Calculated properties

According to HSE06+D3(BJ), the W_Hf defect near the amorphous HfO2/1L WS2 interface (2.8 Å into the amorphous HfO2 from interface 1, at a site bonded to 6 O) (remark: one site in one model; shallow levels aren't counted) has a most stable charge state for EF at the valence band maximum of monolayer WS2 of 2 e and a thermodynamically stable charge state q at EF = Ec of monolayer WS2 of 1 e.